{"formula": "transition state for H diffusion into Si-terminated CoSi2(111)", "case": "between the most stable adsorbed and absorbed (≤ 2.58 Å deep) states of H, at 2.0 atoms/nm²", "xc": "rev-vdW-DF2", "ν⊥(H) (lower of two modes perpendicular to the path, fixed host) [cm⁻¹]": 1063, "wavenumber ν̃ of the higher of two localised H modes across the path in a static lattice [cm⁻¹]": 1551}
{"formula": "a-In-Zn-O (cation ratio In:Zn = 5:1)", "case": "In atom (bonded to 5 O; to 6 O without the defect; 2.50 Å from the defect) at an O vacancy (charge +2; the missing O was bonded to 4 In; nearest metals In at 2.3 Å, In at 2.5 Å, In at 2.6 Å, In at 2.7 Å and Zn at 3.2 Å)", "xc": "r2SCAN", "remark": "such values missed their lab check, which had only other elements; a learned potential made the glass", "C_Q(¹¹⁵In) [MHz]": -124, "EFG asymmetry parameter η": 0.77}